Q: What does vdW-DF2 give for Sc3GaInN5 (Imm2, #44) (remark: doubtful: the cell and its end members may not have kept one structure)?
A: The energy of mixing from Sc4InN5 and Ga4InN5 in the Immm structure is 18.13 meV/atom.